DFT results

1. omega-tantalum: LDA (VWN) (remark: doubtful: the average over energy may be far from the value at the Fermi level itself, and can even change the other way) density of states N(E) averaged over approximately E_F ± 0.2 eV 1.036 states/eV per atom
2. TiWS3Se (P3m1, no. 156), on the lattice of WZrS3Se: PBE density of states N(E) averaged over approximately E_F ± 0.2 eV 0.345 states/eV per atom
3. cobalt monoboride (Pnma, no. 62), at 10 GPa: rSCAN (remark: doubtful) density of states N(E) averaged over approximately E_F ± 0.2 eV 0.161 states/eV per atom
4. Al4CuPt (P4/mmm, no. 123), at 2.5 GPa: TPSS density of states N(E) averaged over approximately E_F ± 0.2 eV 0.352 states/eV per atom